[B2GP-PLYP-D3(BJ)//ωB97X-D3(BJ)] gas-phase dissociative ionization e⁻ + CoCp(chd) → Co(chd) + Cp⁺ + 2 e⁻, chd: 1,3-cyclohexadiene (remark: not checked against measurements; the double hybrid and the other functionals disagree; a ground state's spin is unsure; spin-contaminated): minimum energy thermochemically required for the reaction at 0 K = 14.11 eV
[r2SCAN-D4//ωB97X-D3(BJ)] the gas-phase ion-pair formation e⁻ + Cr(C6H6)(CO)2 → Cr(C6H6)(CO)⁻ + CO⁺ + e⁻ (remark: not checked against measurements; a ground state's spin is unsure): minimum energy thermochemically required for the reaction at 0 K = 15.40 eV